{"formula": "surface reaction Al(CH3)3(ads) + WOF4(ads) → Al(CH3)3F(ads) + WOF3(ads) on W(110)", "xc": "RPBE//rev-vdW-DF2", "remark": "this method puts whole depositions too far uphill; a pose with a barely broken bond is lower", "surface reaction energy ΔE, each adsorbate in its own cell [eV]": -0.75}
{"formula": "amorphous La2O3", "case": "reaction La-O + H2 → La-H + H-O of one molecule with one La-O bond, at one 2.41 Å bond picked as typical, with the attacked La bonded to 7 O, and the leaving O to 3 La at angles of 104° and 122° to the bond", "xc": "rev-vdW-DF2 on r2SCAN+rVV10 geometries", "remark": "the same calculation in r2SCAN+rVV10 missed its lab check on reaction energies; a learned potential made the glass; other bonds change too; the search is unsure in glasses with a metal; the attacked bond doesn't fully break; includes a lasting rearrangement of the glass; the product is barely a minimum", "E(product) − E(empty glass) − E(free molecule) [eV]": 1.05}
{"formula": "α-cristobalite SiO2(101) with 4.9 single silanols per nm²", "case": "reaction O-SiH2(NHtBu)* + OH → O-SiH(NHtBu)* + H2O (hydrogen abstraction by a radical; following O-H* + SiH2(NHtBu)2 → O-SiH2(NHtBu)* + tBuNH2; the grafted Si is bonded to one O of the surface), 1.63 nm² cell", "xc": "rev-vdW-DF2//r2SCAN+rVV10", "remark": "not checked against measurements", "E(separated products) − E(separated reactants) [eV]": -1.44, "net energy change for adsorption plus surface reaction, starting from separated reactants and excluding product desorption [eV]": -1.60, "desorption energy E_des of the gaseous product [eV]": 0.16}
{"formula": "slab of Ge(111) whose top-layer atoms are each capped with one H", "case": "etch step (*Ge)SiH(OH)2 → *GeH + Si(OH)2(g) (Si(OH)2 leaving), lateral cell size: 1.25 nm²", "xc": "r2SCAN+rVV10", "remark": "not checked against measurements", "ΔE to the adsorbed products, before desorption [eV]": 1.71}
{"formula": "elementary step AlH2I* → AlH2* + I* on the Al/Cu-terminated η2-CuAl(001) surface, with cell axes ordered b < c < a", "xc": "r2SCAN+rVV10//rev-vdW-DF2", "remark": "this method puts whole depositions too far uphill", "surface reaction energy ΔE, each adsorbate in its own cell [eV]": -0.02}
{"formula": "elementary step N2O* ⟶ N2* + O* on a Rh(111) surface precovered with hexafluoroacetylacetonate at 1.3 nm⁻²", "case": "1.57 nm² cell, hfac: hexafluoroacetylacetonate", "xc": "rev-vdW-DF2", "remark": "not checked against measurements", "surface reaction energy ΔE, each adsorbate in its own cell [eV]": -2.65}
{"formula": "elementary step SiCl3N(CH3)2* + * → SiCl2N(CH3)2* + Cl* on Mo5Si3(110) with Si termination", "xc": "rev-vdW-DF2", "remark": "not checked against measurements", "surface reaction energy ΔE, each adsorbate in its own cell [eV]": -1.64}
{"formula": "RuAl(110) with 1.0 Cl per nm² on its terrace", "case": "etch step *RuCl2 + *Cl → RuCl3(g) (the Ru is an adatom, and takes Cl from the terrace), 1.00 nm² cell", "xc": "r2SCAN+rVV10", "remark": "not checked against measurements; r2SCAN+rVV10's magnetism here may be an artefact", "reaction energy with the product kept adsorbed in its lowest-energy geometry found [eV]": 0.43}